First-principles data

[DFT (r2SCAN)] Li5CuN2 [Immm]: net magnetic moment μ = 0.00 μB/atom
[hybrid DFT (HSE06)] CsBiCdTe3 [Cmcm]: formation enthalpy = -0.66 eV per atom